At the HSE06 hybrid DFT level, LiS (space group Fmmm) shows a harmonic mean of the directional hole effective masses of 0.763 m₀.